Computed values

| formula | system | method | result |
|---|---|---|---|
| solid Ru2(C5H4Me)2(CO)4 | molecular crystal, space group P21/c, 2 formula units per primitive cell | rev-vdW-DF2 | mean bond length ⟨d(Ru–C)⟩ 2.171 Å; mean bridged Ru-Ru distance 2.740 Å; minimum intermolecular C–H distance 2.58 Å; minimum intermolecular O–H distance 2.36 Å; closest intermolecular C···C contact 3.47 Å |
| solid Ru(C7H7O)(C5H5) (C7H7O has SMILES CC([O-])=C1C=CC=C1) | molecular crystal, space group P21/c, 4 formula units per primitive cell | rev-vdW-DF2 | mean bond length ⟨d(Ru–C)⟩ 2.187 Å; minimum intermolecular O–H distance 2.35 Å; minimum intermolecular C–H distance 2.73 Å; closest intermolecular H···H contact 2.20 Å; minimum intermolecular Ru–C distance 4.23 Å |
| solid Ru(C5Me5)(C10H11) (C10H11 has SMILES [CH2-]C(C)=Cc1ccccc1) | molecular crystal, space group P21/c, 4 formula units per primitive cell | rev-vdW-DF2 | mean bond length ⟨d(Ru–C)⟩ 2.209 Å; minimum intermolecular C–H distance 2.67 Å; closest intermolecular H···H contact 2.15 Å; closest intermolecular C···C contact 3.51 Å |
| solid Ru(C5Me5)(S2CNMe2)(CO) | molecular crystal, space group P-1, 4 formula units per primitive cell | rev-vdW-DF2 | mean bond length ⟨d(Ru–C)⟩ 2.171 Å; mean bond length ⟨d(Ru–S)⟩ 2.409 Å; minimum intermolecular C–H distance 2.65 Å; minimum intermolecular O–H distance 2.41 Å; minimum intermolecular S–H distance 2.81 Å; minimum intermolecular Ru–C distance 4.27 Å |
| solid Ru(C11H18)(cod) (C11H18 has SMILES C=C(CC(C)=C([CH2-])C)[C-](C)C) | molecular crystal, space group P21/c, 4 formula units per primitive cell | rev-vdW-DF2 | mean bond length ⟨d(Ru–C)⟩ 2.244 Å; minimum intermolecular C–H distance 2.64 Å; closest intermolecular H···H contact 2.10 Å; closest intermolecular C···C contact 3.30 Å |
| crystalline Ru(C6H4F3S)(C5H5) | molecular crystal, space group P-1, 2 formula units per primitive cell | rev-vdW-DF2 | mean bond length ⟨d(Ru–C)⟩ 2.186 Å; minimum intermolecular C–H distance 2.70 Å; closest intermolecular H···H contact 2.21 Å; minimum intermolecular F–H distance 2.48 Å; minimum intermolecular Ru–C distance 4.14 Å |